First-principles data

## GaB4N3P2 in Cm
PBEsol results
⟨d$_{NN}$⟩ (Ga site, 2-fold coordination): 2.533 Å